Ba2LaNbO6 in R-3
functional: WC
computed band gap: 3.21 eV

ordered Si0.5Sn0.5 in R-3m, +1% strain applied along the [0001] axis
functional: LAK
computed band gap: 0.00 eV